Calculated properties

Mg2Cd5Te2Se5 (space group Imm2)
functional: DFT (r2SCAN)
magnetic moment: 0.00 μB per atom

Ba2AuBi (space group Fm-3m)
functional: hybrid DFT (HSE06)
magnetic moment: 0.00 μB per atom

CsDyCdSe3 (space group Cmcm)
functional: DFT (r2SCAN)
remark: 4f moments left out
magnetic moment: 0.00 μB per atom

ZrNbW (space group Imma)
functional: DFT (PBE)
magnetic moment: 0.00 μB per atom

AgCuI2 (space group I-42d)
functional: r²SCAN+rVV10
magnetic moment: 0.00 μB per atom

MnFe2O4 (manganese ferrite) (space group P-1)
functional: r²SCAN+U
magnetic moment: 0.57 μB per atom
observed: MnFe2O4 (spinel, Fd-3m): saturation moment per atom = 0.643 μB (powder, 4.2 K, at 10 kOe, quenched from 1300 C, slight excess oxygen)

SbAsO3 (space group I41md)
functional: DFT (PBE)
magnetic moment: 0.00 μB per atom

Cs2Cd5S6 (space group Pm)
functional: DFT (r2SCAN)
magnetic moment: 0.00 μB per atom